Task: estimate the r2SCAN result for Al<sub>7</sub>Ag<sub>2</sub>Y<sub>3</sub> (R-3m).
Answer: average volume per atom 19.4 Å³ per atom

Q: What does PBEsol give for La<sub>3</sub>SrSi<sub>4</sub> (Amm2)?
A: The average volume per atom is 25.2 Å³ per atom.